Simulation summary

Task: estimate the optB88-vdW//rev-vdW-DF2 result for CH$_{3}$C(CH$_{2}$)CH$_{3}$* → CH$_{3}$C(CH$_{2}$)CH$_{2}$* + H* on Ru(10-15) (remark: not checked against measurements).
Answer: reaction energy for separately adsorbed reactants and products -0.54 eV